Compound & Symmetry & Case & Theory & Result \\
\hline
In1 N1 & #216 & - & PBEsol & energy relative to the wurtzite structure 10.86 meV/atom \\
Al6 Ta1 Ti1 & #65 & (010) in-plane biaxial strain of +3%, no out-of-plane cell relaxation & PET-OMAD-S (machine-learned potential) & energy relative to the unstrained cell 24.51 meV/atom; mean in-plane stress, positive in tension 7.872 GPa \\
ordered Sn0.25Ge0.75Se & #6 & keeping the SnGe3S4 lattice & rev-vdW-DF2 & mean distance to the nearest neighbour 2.581 Å; mean distance from the Se site to its 3 nearest neighbours 2.620 Å \\
α-quartz SiO2 & P3221 & +1.2% uniaxial strain along [0001] & SevenNet-0+D3(BJ) (machine-learned potential) & energy relative to the unstrained cell 0.530 meV/atom; uniaxial stress, positive in tension 1.120 GPa \\